1. NiAuIn2 (P-3m1, no. 164): DFT (r2SCAN) reflectivity (450 nm) 61 %, reflectivity (550 nm) 59 %, reflectivity (633 nm) 61 %, reflectivity (650 nm) 62 %
2. Th2B2C3 (Pnnm): DFT (r2SCAN) reflectivity (450 nm) 35 %, reflectivity (550 nm) 43 %, reflectivity (633 nm) 39 %, reflectivity (650 nm) 38 %
3. Zr3Cu2Zn (P4/mmm, no. 123): DFT (r2SCAN) reflectivity (450 nm) 44 %, reflectivity (550 nm) 54 %, reflectivity (633 nm) 55 %, reflectivity (650 nm) 55 %
4. HfZr5Ga3 (P6_3/mcm, no. 193): DFT (r2SCAN) reflectivity (450 nm) 51 %, reflectivity (550 nm) 50 %, reflectivity (633 nm) 49 %, reflectivity (650 nm) 50 %
5. Zn3Al13 (Amm2, no. 38): DFT (r2SCAN) reflectivity (450 nm) 89 %, reflectivity (550 nm) 87 %, reflectivity (633 nm) 85 %, reflectivity (650 nm) 84 %
6. Sr3AgAl3 (C2/m, no. 12): DFT (r2SCAN) reflectivity (450 nm) 52 %, reflectivity (550 nm) 49 %, reflectivity (633 nm) 53 %, reflectivity (650 nm) 54 %
7. Zr4Rh3Ge (Pm, no. 6): DFT (r2SCAN) reflectivity (450 nm) 51 %, reflectivity (550 nm) 54 %, reflectivity (633 nm) 56 %, reflectivity (650 nm) 56 %
8. La3Mg2Ag3In (Amm2, no. 38): DFT (r2SCAN) reflectivity (450 nm) 52 %, reflectivity (550 nm) 60 %, reflectivity (633 nm) 62 %, reflectivity (650 nm) 62 %
9. CoIr2Ge4 (C2/m, no. 12): DFT (r2SCAN) reflectivity (450 nm) 45 %, reflectivity (550 nm) 48 %, reflectivity (633 nm) 46 %, reflectivity (650 nm) 46 %
10. Pt6SnSb (P4/mmm): DFT (r2SCAN) reflectivity (450 nm) 59 %, reflectivity (550 nm) 63 %, reflectivity (633 nm) 57 %, reflectivity (650 nm) 57 %
11. Mn4FeRh5 (P4/mmm, no. 123): DFT (r2SCAN) reflectivity (450 nm) 51 %, reflectivity (550 nm) 55 %, reflectivity (633 nm) 57 %, reflectivity (650 nm) 57 %
12. ScZr2Pd2 (P4/mbm, no. 127): DFT (r2SCAN) reflectivity (450 nm) 42 %, reflectivity (550 nm) 56 %, reflectivity (633 nm) 61 %, reflectivity (650 nm) 61 %
13. CaMg7Al5 (Imm2, no. 44): DFT (r2SCAN) reflectivity (450 nm) 80 %, reflectivity (550 nm) 80 %, reflectivity (633 nm) 80 %, reflectivity (650 nm) 80 %
14. LiSr2AlSi2 (Ibam, no. 72): DFT (r2SCAN) reflectivity (450 nm) 51 %, reflectivity (550 nm) 45 %, reflectivity (633 nm) 44 %, reflectivity (650 nm) 44 %
15. CaMgCu2 (R-3m, no. 166): DFT (r2SCAN) reflectivity (450 nm) 63 %, reflectivity (550 nm) 72 %, reflectivity (633 nm) 74 %, reflectivity (650 nm) 75 %
16. SrNiAgGe2 (I-4m2, no. 119): DFT (r2SCAN) reflectivity (450 nm) 48 %, reflectivity (550 nm) 40 %, reflectivity (633 nm) 35 %, reflectivity (650 nm) 36 %
17. Zr6B2CS3 (C2/m): DFT (r2SCAN) reflectivity (450 nm) 42 %, reflectivity (550 nm) 38 %, reflectivity (633 nm) 37 %, reflectivity (650 nm) 36 %
18. Ag5AsO6 (C2/m, no. 12): DFT (r2SCAN) reflectivity (450 nm) 16 %, reflectivity (550 nm) 16 %, reflectivity (633 nm) 18 %, reflectivity (650 nm) 20 %
19. Mg2RhAl (P4mm, no. 99): DFT (r2SCAN) reflectivity (450 nm) 60 %, reflectivity (550 nm) 58 %, reflectivity (633 nm) 54 %, reflectivity (650 nm) 55 %
20. Y4HfAs5 (I4/m, no. 87): DFT (r2SCAN) reflectivity (450 nm) 38 %, reflectivity (550 nm) 39 %, reflectivity (633 nm) 36 %, reflectivity (650 nm) 36 %
21. LaMg2InGa (I4mm, no. 107): DFT (r2SCAN) reflectivity (450 nm) 56 %, reflectivity (550 nm) 58 %, reflectivity (633 nm) 56 %, reflectivity (650 nm) 57 %
22. ScAl2 (Cmmm, no. 65): DFT (r2SCAN) reflectivity (450 nm) 55 %, reflectivity (550 nm) 56 %, reflectivity (633 nm) 61 %, reflectivity (650 nm) 61 %
23. La2MgGa4Al3 (P-4m2, no. 115): DFT (r2SCAN) reflectivity (450 nm) 61 %, reflectivity (550 nm) 60 %, reflectivity (633 nm) 59 %, reflectivity (650 nm) 58 %
24. La2Ni4RhSb3 (P-4m2, no. 115): DFT (r2SCAN) reflectivity (450 nm) 43 %, reflectivity (550 nm) 44 %, reflectivity (633 nm) 46 %, reflectivity (650 nm) 47 %
25. Ba3In8Al3 (C2/m, no. 12): DFT (r2SCAN) reflectivity (450 nm) 66 %, reflectivity (550 nm) 63 %, reflectivity (633 nm) 64 %, reflectivity (650 nm) 64 %
26. Ta6NiSn2 (P-62m, no. 189): DFT (r2SCAN) reflectivity (450 nm) 50 %, reflectivity (550 nm) 53 %, reflectivity (633 nm) 54 %, reflectivity (650 nm) 55 %
27. Pd6As (P4/mmm, no. 123): DFT (r2SCAN) reflectivity (450 nm) 54 %, reflectivity (550 nm) 56 %, reflectivity (633 nm) 60 %, reflectivity (650 nm) 60 %
28. ScPd7Sb2 (I4/mmm): DFT (r2SCAN) reflectivity (450 nm) 57 %, reflectivity (550 nm) 61 %, reflectivity (633 nm) 60 %, reflectivity (650 nm) 60 %
29. Ni2IrInB (P4/mmm, no. 123): DFT (r2SCAN) reflectivity (450 nm) 40 %, reflectivity (550 nm) 51 %, reflectivity (633 nm) 55 %, reflectivity (650 nm) 55 %
30. Ta3Ru4Zn (P4/mmm, no. 123): DFT (r2SCAN) reflectivity (450 nm) 57 %, reflectivity (550 nm) 53 %, reflectivity (633 nm) 54 %, reflectivity (650 nm) 55 %
31. Ir2ZnSn (I4/mmm, no. 139): DFT (r2SCAN) reflectivity (450 nm) 42 %, reflectivity (550 nm) 46 %, reflectivity (633 nm) 54 %, reflectivity (650 nm) 54 %
32. CaSnGe (Cmcm): DFT (r2SCAN) reflectivity (450 nm) 48 %, reflectivity (550 nm) 60 %, reflectivity (633 nm) 63 %, reflectivity (650 nm) 64 %